Simulation summary

Q: What does DFT-PBEsol give for MgZrF6 (magnesium hexafluorozirconate) (Fm-3m)?
A: The magnetic moment is 0.00 μB per atom.

Q: What does r²SCANh give for Cl6ScW (Fm-3m)?
A: The magnetic moment is 0.00 μB per atom.

Task: estimate the DFT (r2SCAN) result for Ca9Rb2Se9 (I4/mmm).
Answer: magnetic moment 0.00 μB per atom

Q: What does DFT (r2SCAN) give for KPbO2F (P4/mbm)?
A: The magnetic moment is 0.00 μB per atom.

Q: What does DFT-PBE give for Al5Ir (I4/mcm)?
A: The magnetic moment is 0.00 μB per atom.

Task: estimate the hybrid DFT (HSE06) result for H2O (water) (Cmc21).
Answer: magnetic moment 0.00 μB per atom

Task: estimate the DFT (r2SCAN) result for BaCu2GeS4 (I-42m).
Answer: magnetic moment 0.00 μB per atom

Q: What does DFT (r2SCAN) give for EuO3Se (P21/m) (remark: the magnetic order is undecided)?
A: The magnetic moment is 1.40 μB per atom.

Task: estimate the DFT-PBE result for cubic K3Sb (Fm-3m).
Answer: magnetic moment 0.00 μB per atom

Task: estimate the DFT-PBE result for Ba3Nb2S8 (R-3m).
Answer: magnetic moment 0.00 μB per atom

Q: What does DFT (r2SCAN) give for Tl3Ge2F11 (I4/mmm)?
A: The magnetic moment is 0.00 μB per atom.

Task: estimate the DFT (r2SCAN) result for Mg2CdBi2 (P3m1).
Answer: magnetic moment 0.00 μB per atom

Q: What does r²SCAN+rVV10 give for As2Cd3Mn3Te3 (Imm2) (remark: the magnetic order is undecided)?
A: The magnetic moment is 0.45 μB per atom.

Q: What does hybrid DFT (HSE06) give for IrLi4O4 (Pmmm)?
A: The magnetic moment is 0.00 μB per atom.

Task: estimate the rev-vdW-DF2 result for AgTe3 (Im-3m).
Answer: magnetic moment 0.00 μB per atom

Task: estimate the DFT (r2SCAN) result for Co3Fe2Th (Cmmm).
Answer: magnetic moment 1.49 μB per atom

Task: estimate the r²SCAN+rVV10 result for Ni2O4V (P2/m).
Answer: magnetic moment 0.71 μB per atom

Q: What does DFT-PBE give for BTi2 (I4/mcm)?
A: The magnetic moment is 0.00 μB per atom.

Task: estimate the hybrid DFT (HSE06) result for BaF9LiMgPb2 (Cm).
Answer: magnetic moment 0.00 μB per atom

Q: What does DFT (r2SCAN) give for Mn6O7 (P-1)?
A: The magnetic moment is 0.00 μB per atom.

Task: estimate the r²SCAN+rVV10 result for K2PdSe2 (Immm).
Answer: magnetic moment 0.00 μB per atom

Task: estimate the r²SCAN+rVV10 result for NbO6ScSn2 (R3).
Answer: magnetic moment 0.00 μB per atom

Q: What does DFT (r2SCAN) give for CuMn2Rh5Sb2 (R3m)?
A: The magnetic moment is 1.02 μB per atom.

Q: What does DFT (r2SCAN) give for double perovskite Ca2FeO6Sb?
A: The magnetic moment is 0.00 μB per atom.

Q: What does DFT (r2SCAN) give for CuMn(TeO3)2 (P21/c)?
A: The magnetic moment is 0.00 μB per atom.

Q: What does DFT (r2SCAN) give for Au3Cd3Sn7 (P3m1)?
A: The magnetic moment is 0.00 μB per atom.

Task: estimate the DFT-PBEsol result for Li2BaPbF6 (I4mm).
Answer: magnetic moment 0.00 μB per atom

Q: What does DFT (r2SCAN) give for Cd3V2O8 (cadmium orthovanadate) (P-1)?
A: The magnetic moment is 0.00 μB per atom.

Q: What does r²SCAN+U+rVV10 give for Cl10Cr3Rb4 (C2) (remark: the magnetic order is undecided)?
A: The magnetic moment is 0.24 μB per atom.

Task: estimate the DFT-PBE result for CN2Ta2 (Cmcm).
Answer: magnetic moment 0.00 μB per atom

Task: estimate the DFT-PBEsol result for LiZrNi2H5 (P4/mmm).
Answer: magnetic moment 0.00 μB per atom

Task: estimate the DFT (r2SCAN) result for In4Rh (Amm2).
Answer: magnetic moment 0.00 μB per atom